{"compound": "Y5CN4", "space_group": "I4/m", "method": "PET-OMAD-S (machine-learned potential)", "incompressibility [GPa]": 152}
{"compound": "Mg2PtPd3", "space_group": "Cmmm", "method": "DFT (PBEsol)", "incompressibility [GPa]": 143}